DFT results

Pa$_3$Pt (P4$_2$/mcm), NSP calculation by DFT (r2SCAN) => density 15.87 g/cm³, cohesive energy 6.39 eV/atom, states at Fermi level 2.008 per eV per atom
ZnHfN$_2$ (Pna2$_1$) by DFT (r2SCAN) => density 8.44 g/cm³, energy above competing phases 56 meV/atom, cohesive energy 5.47 eV/atom
α-Ga2O3 (R-3c), (0001) surface by DFT (r2SCAN) => ionization potential 6.99 eV
MgAl$_4$As$_4$Te (P2$_1$) by DFT (r2SCAN) => volume 24.7 Å³ per atom
Ac$_4$SbSi$_2$O$_8$Br(100) slab (P2$_1$/m) by band alignment in G0W0 (on r²SCAN's bands) => ionisation energy by G0W0 at the most stable face 4.79 eV, electron affinity by G0W0 1.24 eV
Ca$_2$Ag$_3$AuZr$_2$O$_8$ (P2) by DFT (r2SCAN) => volume 15.5 Å³ per atom
Ba$_3$SiO$_4$(O$_2$) (C2/c) by DFT (r2SCAN) => net magnetic moment 0.00 μB per atom
ScIr2Al (Fm-3m), (331) surface by DFT (r2SCAN) => surface energy 2.43 J/m²